- LaPdBN [P4/nmm, tetragonal]: r2SCAN bare Drude plasma energy 4.67 eV, smallest principal value of unscreened ħω_p 4.48 eV, ħω of the lowest plasmon 12.78 eV, Q_LSP (−ε′/ε″) at 633 nm 0.20, solar absorptance of an opaque sample 49 %, daylight transmission at 10 nm thickness 63 %
- AuSn4As3 [R3m, rhombohedral]: r2SCAN+rVV10 resistivity × MFP, worst axis 164 ×10⁻¹⁶ Ω m²